{"formula": "amorphous SiO2 surface model (OH coverage = 4.1 nm⁻²)", "case": "band of the C-C stretch of CH bonded to two C and Hf (the lower in wavenumber of 2 such; one mode per cell) at the reacting site after the step O-H* + O-Hf(C5H5)(NMe2)2* → (O)2Hf(C5H5)(NMe2)* + HNMe2 (earlier: HfCp(NMe2)3 binds at O-H and loses NMe2 as HNMe2), 1.5 nm² cell", "xc": "PBEsol", "remark": "one small patch, and a learned potential made the glass; the product may have lower forms", "d_avg of the bonds involved in the stretching mode [angstrom]": 1.420}